Computed values

According to MGGAC, BaSiBr6 [Fm-3m] has an electron effective mass of 0.60 m₀.